Simulation summary

Mg2AuAg (I-4m2, No. 119)
functional: r²SCAN
e-ph resistivity at 300 K (I ∥ ab): 4.795 uOhm cm
phonon resistivity ρ_ph parallel to c at T = 300 K: 8.845 uOhm cm
λ_e-ph: 0.203
electronic mean free path ℓ at 300 K: 26.28 nm

MgZr4Zn (P4/mmm, No. 123)
functional: r²SCAN
e-ph resistivity at 300 K (I ∥ ab): 57.82 uOhm cm
phonon resistivity ρ_ph parallel to c at T = 300 K: 92.36 uOhm cm
λ_e-ph: 0.591
electronic mean free path ℓ at 300 K: 2.656 nm

Mg3AgCu2 (P-3m1, No. 164)
functional: r²SCAN
e-ph resistivity at 300 K (I ∥ ab): 4.165 uOhm cm
phonon resistivity ρ_ph parallel to c at T = 300 K: 4.311 uOhm cm
λ_e-ph: 0.261
electronic mean free path ℓ at 300 K: 21.88 nm

Sc3O (P63/mcm, No. 193)
functional: r²SCAN
e-ph resistivity at 300 K (I ∥ ab): 62.52 uOhm cm
phonon resistivity ρ_ph parallel to c at T = 300 K: 29.10 uOhm cm
λ_e-ph: 0.299
electronic mean free path ℓ at 300 K: 3.904 nm